[optB86b-vdW on r²SCAN geometries] TaN (space group P-6m2, #187), Na in solid solution, chemical potentials bounded by the elemental phases or spontaneous vacancy formation, competing compounds not considered (remark: the same calculation in r2SCAN missed its lab check; a structure wasn't relaxed in its final electronic state; this route is in doubt): activation energy for Ta-vacancy-mediated diffusion at equilibrium under Ta-rich conditions, referenced to the most stable site = 5.82 eV, N-rich equilibrium activation enthalpy of diffusion via V_Ta, with its most stable site as the zero of energy = 3.15 eV
[BEEF-vdW on rev-vdW-DF2 geometries] clean rutile GeO2 (110) surface, ordered monolayer of the alcohol C18H38O (R-OH → RO* + H*, R = octadecyl, H* on a surface anion) (remark: this kind of calculation missed its lab check; sensitive to the slab's thickness; at one density or more, protons moved, so the layer isn't quite the equation's product): surface coverage that minimizes the energy per molecule (out of 2.8, 3.74 and 4.2) = 2.80 molecules/nm²
[HSE06-D3(BJ)//r²SCAN+rVV10] otherwise Cl-covered Si(001)-2×1, reaction F* + H* → HF(g) (recombinative desorption) at the two atoms of one dimer (Ge-F and Ge-H), 2.36 nm² cell (remark: its k-points omit Γ, so the gap may be too wide): vacuum-referenced LUMO level of the slab after the step and desorption of any gaseous product = -4.87 eV
[hybrid DFT (HSE06)] monoclinic ZrO2 (space group P21/c), interstitial C, net spin 0 μB at charge +4 and 1 μB at charge +3, in a metastable form at charge +3 (remark: one charge is never the lowest (negative U); such values missed their lab check): Franck–Condon energy EFC in final charge state +4, from the ground-state geometry of initial charge state +3 = 2.09 eV, Huang–Rhys S of the final charge state +4 after a vertical transition at the geometry of charge state +3 = 39, accepting-mode phonon energy ħΩ for charge state +4, along the +4/+3 configuration coordinate = 51 meV, Franck–Condon energy EFC in final charge state +3, from the ground-state geometry of initial charge state +4 = 1.47 eV, Huang–Rhys S of the final charge state +3 after a vertical transition at the geometry of charge state +4 = 26, accepting-mode phonon energy ħΩ for charge state +3, along the +4/+3 configuration coordinate = 52 meV
[HSE06 ΔSCF on r²SCAN geometries] m-HfO2, Ba_Hf-F_O pair, charge -1, on the O site with 3 Hf at 2.04 to 2.14 Å, atom: F with 2 Hf at 2.05 to 2.19 Å, 2 O at 2.39 to 2.56 Å and 1 Ba at 2.42 Å, part of the defect (remark: such values missed their lab check, which had only other elements): F 1s core-level binding energy shift relative to substitutional F on the O site in charge state +1 = -0.78 eV
[rev-vdW-DF2] loss of one Br atom from adsorbed MoO2Br2 to the Mo(110) surface, leaving MoO2Br* and Br*, at an aluminum precoverage of 14.3 atoms per nm², lateral cell area: 1.12 nm² (remark: this method missed its lab check on clean surfaces' barriers): saddle-point energy with respect to the gaseous reactant = -3.56 eV, ΔETS relative to the clean surface (gas-phase reference for both) = 1.62 eV
[r²SCAN+rVV10] hydrogen-passivated Si(100)-2×1 surface with one hydrogen atom on each dimer atom, etch step I2(g) → I (held as an anion, near the surface but with no covalent bond to it) + I (on a further Si), with the surface's Si-Si parted, and Si-H formed (the first reaction of I2 near the Si-Si back bond of (*Si)SiI3; once the site has reacted with 2 HI), 1.18 nm² slab model (remark: not checked against measurements): reactant adsorption energy (negative if bound) = -0.51 eV, reaction energy ΔEr (product relative to isolated reactants) = 0.11 eV
[PBEsol on HSE06 geometries] alpha-Al2O3 (space group R-3c, #167), Ga_Al-H_i pair, charge 0, spin 1/2, about C3 symmetry, nucleus: O with 3 Al at 1.85 to 1.95 Å, 1 Ga at 1.93 Å and 1 H at 2.07 Å, 2.07 Å from the atom with the most spin, mean of 3 alike (remark: this charge is never the stable one): ¹⁷O Fermi contact term = -40.3 MHz, anisotropic part b of the ¹⁷O hyperfine interaction (A∥ = a_iso + 2b) = -11.5 MHz, ¹⁷O nuclear quadrupole coupling e²Qq/h = 2.47 MHz, Voronoi spin population of the atom = 0.066 electrons
[binary-encounter-Bethe (BEB) theory on G0W0 levels//ωB97X-D3(BJ)] gaseous W(PF3)3, name: tris(trifluorophosphine)tungsten (remark: not checked against measurements): maximum total EI cross section = 24.5 Å², electron impact energy at maximum σ_ion = 96 eV
[r²SCAN on r²SCAN+rVV10 geometries] dehydrated amorphous SiO2 with strained, exposed Si sites and 1.4 free OH/nm², intact adsorbed Si(OEt)4, adsorption density 0.69 nm⁻² (remark: one small patch, and a learned potential made the glass; the surface is metastable, as it has a lower form; at best metastable, as a reacted form is lower): vacuum-level shift upon adsorption (vs. the adsorbate-free surface) = -1.15 eV
[transition-state theory on RPBE with PBEsol's prefactor] isolated Co adatom on Cu(100) with 0.25 ML of Co substituted into the surface layer (remark: not checked against measurements; the added element's arrangement is assumed): jump rate per path along the easiest diffusion direction at 25 °C = 0.00047 s⁻¹, jump rate per path along the easiest diffusion direction at 100 °C = 0.78 s⁻¹, jump rate per path along the easiest diffusion direction at 250 °C = 3700 s⁻¹, jump rate per path along the easiest diffusion direction at 400 °C = 400000 s⁻¹
[DFT (r2SCAN)] a-InGaZnO (In:Ga:Zn = 10:1:1), Zn atom (bonded to 4 O; 3.78 Å from the defect) at an O vacancy with one H 2.5 Å away (charge -1; as H on metal; the missing O was bonded to 3 In and 1 Ga; the metals nearest to the vacant site are Ga at 1.6 Å, In at 2.1 Å, In at 2.2 Å, In at 2.4 Å and In at 3.6 Å) (remark: such values missed their lab check; a learned potential made the glass; the structure isn't a minimum in HSE06; metals trap two of the electrons, and in HSE06 such forms are almost never as stable as charge +1): ⁶⁷Zn quadrupole coupling C_Q (eQV_zz/h) = 27.1 MHz, electric field gradient asymmetry parameter = 0.80